First-principles data

| formula | system | method | remark | result |
|---|---|---|---|---|
| gaseous Zn(NH2)2⁻ | doublet, anion of: diamidozinc | ωB97X-D3(BJ) | the ion is at best metastable | Hirshfeld charge on Zn -0.08 e; Hirshfeld q(NH2) per ligand -0.46 e; integrated spin density on the Zn atom (Hirshfeld partitioning) 0.75; Hirshfeld spin population per amido ligand 0.13 |
| gaseous ZnMe(vinyl)⁺ | doublet, cation of: methyl(vinyl)zinc | ωB97X-D3(BJ) | - | Hirshfeld charge on Zn 0.64 e; Hirshfeld fragment charge of the CH3 ligand -0.05 e; total Hirshfeld charge on the vinyl (C2H3) moiety 0.41 e; integrated spin density on the Zn atom (Hirshfeld partitioning) 0.07; Hirshfeld spin population on the methyl ligand 0.07; Hirshfeld ρ_spin(vinyl) 0.86 |
| gaseous ZnMeI⁺ | doublet, cation of: iodo(methyl)zinc | ωB97X-D3(BJ) | - | Hirshfeld charge on Zn 0.59 e; Hirshfeld fragment charge of the CH3 ligand -0.04 e; Hirshfeld charge on I 0.45 e; integrated spin density on the Zn atom (Hirshfeld partitioning) 0.03; Hirshfeld spin population on the methyl ligand 0.00; integrated spin density on the I atom (Hirshfeld partitioning) 0.98 |
| gaseous ZnCl(acac) | name: (acetylacetonato)chlorozinc | ωB97X-D3(BJ) | - | Hirshfeld charge on Zn 0.55 e; Hirshfeld charge on Cl -0.34 e; q_Hirshfeld(acac) -0.21 e |
| gaseous Zn(SiCl3)Cl⁺ | doublet, cation of: chloro(trichlorosilyl)zinc | ωB97X-D3(BJ) | - | Hirshfeld charge on Zn 0.61 e; Hirshfeld charge on the trichlorosilyl ligand 0.55 e; q_Hirshfeld(terminal Cl on central Zn) -0.16 e; integrated spin density on the Zn atom (Hirshfeld partitioning) 0.30; Hirshfeld spin population on the trichlorosilyl ligand 0.62; integrated spin density on the monoatomic Cl ligand of the central Zn (Hirshfeld partitioning) 0.08 |
| gaseous ZnEt2(NHMe2) | name: (dimethylamine)diethylzinc | ωB97X-D3(BJ) | - | Hirshfeld charge on Zn 0.41 e; net charge on each ethyl moiety from Hirshfeld population analysis -0.29 e; Hirshfeld charge on the dimethylamine ligand 0.18 e |
| gaseous ZnBrI⁺ | doublet, cation of: bromoiodozinc | ωB97X-D3(BJ) | - | Hirshfeld charge on Zn 0.59 e; Hirshfeld charge on Br -0.10 e; Hirshfeld charge on I 0.51 e; integrated spin density on the Zn atom (Hirshfeld partitioning) 0.02; integrated spin density on the Br atom (Hirshfeld partitioning) 0.01; integrated spin density on the I atom (Hirshfeld partitioning) 0.97 |
| gaseous ZnH(NEtMe) | name: (ethylmethylamido)hydridozinc | ωB97X-D3(BJ) | - | Hirshfeld charge on Zn 0.42 e; q_Hirshfeld(terminal H on central Zn) -0.16 e; net Hirshfeld charge on the ethylmethylamide ligand -0.25 e |
| gaseous ZnCp⁻ | singlet, anion of: (cyclopentadienyl)zinc | ωB97X-D3(BJ) | - | Hirshfeld charge on Zn -0.20 e; Hirshfeld charge on the Cp ligand -0.80 e |
| gaseous ZnEt(SMe)⁺ | doublet, cation of: ethyl(methanethiolato)zinc | ωB97X-D3(BJ) | - | Hirshfeld charge on Zn 0.58 e; ethyl group Hirshfeld charge q(Et) -0.04 e; Hirshfeld charge on the methanethiolato ligand 0.46 e; integrated spin density on the Zn atom (Hirshfeld partitioning) 0.04; Hirshfeld spin population on the ethyl ligand -0.01; Hirshfeld spin population on the methanethiolato ligand 0.97 |
| gaseous ZnMe(NHtBu)⁻ | doublet, anion of: (tert-butylamido)(methyl)zinc | ωB97X-D3(BJ) | the ion is at best metastable | Hirshfeld charge on Zn -0.06 e; Hirshfeld fragment charge of the CH3 ligand -0.43 e; Hirshfeld charge on the tert-butylamido ligand -0.52 e; integrated spin density on the Zn atom (Hirshfeld partitioning) 0.74; Hirshfeld spin population on the methyl ligand 0.15; Hirshfeld spin population on the tert-butylamido ligand 0.11 |
| gaseous ZnEt(OSiH3) | name: ethyl(siloxo)zinc | ωB97X-D3(BJ) | - | Hirshfeld charge on Zn 0.58 e; ethyl group Hirshfeld charge q(Et) -0.17 e; Hirshfeld charge on the siloxo ligand -0.41 e |
| gaseous ZnCl2(OMe2)⁺ | doublet, cation of: dichloro(dimethyl ether)zinc | ωB97X-D3(BJ) | - | Hirshfeld charge on Zn 0.64 e; Hirshfeld charge per Cl atom -0.02 e; Hirshfeld charge on the dimethyl ether ligand 0.40 e; integrated spin density on the Zn atom (Hirshfeld partitioning) 0.01; Hirshfeld ρ_s per Cl atom 0.49; Hirshfeld spin population on the dimethyl ether ligand 0.00 |
| gaseous ZnEt(NH2)⁺ | doublet, cation of: amido(ethyl)zinc | ωB97X-D3(BJ) | - | Hirshfeld charge on Zn 0.67 e; ethyl group Hirshfeld charge q(Et) -0.03 e; sum of Hirshfeld atomic charges in the amido ligand 0.37 e; integrated spin density on the Zn atom (Hirshfeld partitioning) 0.05; Hirshfeld spin population on the ethyl ligand -0.01; Hirshfeld spin on NH2 0.96 |
| gaseous Zn(OSiMe3)⁺ | singlet, rearranged, cation of: (trimethylsiloxo)zinc | ωB97X-D3(BJ) | - | Hirshfeld charge on Zn 0.65 e |
| gaseous Zn(OtBu)2 | name: bis(tert-butoxo)zinc | ωB97X-D3(BJ) | - | Hirshfeld charge on Zn 0.60 e; Hirshfeld charge on each tert-butoxo ligand -0.30 e |